Simulation summary

Formula  Symmetry  System  Theory  Remark  Result
sinoite (disilicon dinitride oxide)  -  Si-site W, 1 in 24  GGA-PBEsol  -  net spin moment of the cell 2 μB
Cu2HgSiS4  Pmn21  Te substituting for S (site 3 of 3), 1 in 16  HSE06 hybrid DFT  -  lattice constant a 7.707 Å; lattice constant b 6.570 Å; lattice constant c 6.333 Å; mean distance from the doped site to its 4 nearest neighbours 2.585 Å; change in volume per atom 2.554 %
SnGeSe2  P21/c  neutral Ge-on-Se antisite (next to 2 Ge and 1 Sn), 32-atom cell, from the pure elements  SevenNet-0 (machine-learned potential)  doubtful: it includes the strain energy of another functional's geometry  formation energy 1.38 eV
SiTe₂ (silicon ditelluride)  C2/c, monoclinic  Si-site Nb, 1 in 12  r²SCAN+D3(BJ)  -  net spin moment of the cell 1 μB; largest spin moment on one atom 0.760 μB
K2MnCl6  Fm-3m  Se substituting for Cl, 1 in 24  GGA-PBEsol  -  net spin moment of the cell 11 μB; largest spin moment on one atom 2.787 μB
Ti3Ta2Nb2Ru7  Pm  neutral Ru vacancy (site 2 of 7), 28-atom cell  r2SCAN meta-GGA  -  mean outward shift of the defect site's first shell of neighbours -0.036 Å; largest shift of a host atom 0.137 Å
TiNb₇  I4/mmm, tetragonal  Nb-site Hf (site 1 of 3), 1 in 28  HSE06 hybrid DFT  -  density of states within about 0.4 eV of the Fermi level 1.227 states/eV per atom
InSbSSe2  P3m1  -  r²SCAN+D3(BJ)  -  volume 25.3 Å³ per atom
SrIrZn₂  R3m, rhombohedral  Sr-site La, 1 in 8  r²SCAN+SOC  doubtful: it includes the strain energy of another functional's geometry  substitution energy -0.64 eV
KTaO3  Pm-3m  Cd substituting for K, 1 in 8  r2SCAN meta-GGA  -  lattice constant a 3.993 Å; mean distance from the doped site to its 12 nearest neighbours 2.766 Å; change in volume per atom -0.182 %
LuLaO₂  R3̄m, rhombohedral  neutral La vacancy, 28-atom cell  v2-sregTM  -  density of states within about 0.4 eV of the Fermi level 0.284 states/eV per atom
Ga₂AlN₂P  Imm2, orthorhombic  -  GGA-PBEsol  -  lowest optical phonon at the zone centre (negative if imaginary) 148.9 cm⁻¹